Simulation summary

(0001)-oriented Ni3S2 surface in R32, film thickness 7.0 Å
functional: PBEsol
work function φ: 5.3 eV

SnGeO4 in Cmmm, Al atom occupying a Ge lattice site, 1-in-4 replacement
functional: PBE+D3
calculated largest Eg near the Fermi energy: 0.678 eV
calculated gap between the highest occupied and lowest unoccupied levels: 0.000 eV

PbSn3Cs4I12 in Pm
functional: PET-OMat-S (machine-learned potential)
formation energy from the elements: -1.1 eV per atom

WSi2, (001) film, about 12 Å thick, with Ge for the outermost Si
functional: SCAN
work function φ: 4.7 eV

(11-20)-oriented GaIn2Sb3 surface in P3m1, film thickness 6.8 Å
functional: PBEsol
surface energy γ: 0.5 J m⁻²

NiPtSi2 in Pmc21
functional: PET-OMat-S (machine-learned potential)
mean atomic volume: 14 A^3/atom

Sb2SeTe2 in R-3m, sheet, 2 layers
functional: r2SCAN+D4
EA: 4.6 eV

(11-20)-oriented Zn2SSe surface in P3m1, film thickness 3.9 Å
functional: HSE06@PBE
EA: 2.9 eV